We ran PBEsol on ordered Sn0.25Ge0.125Si0.625 [P3m1] (under biaxial strain of +1.6% in the (0001) plane) and found that its average volume per atom is 24 Å^3/atom.
We ran PBEsol on CaZrPd2 [P4/mmm] and found that its average volume per atom is 20 Å^3/atom.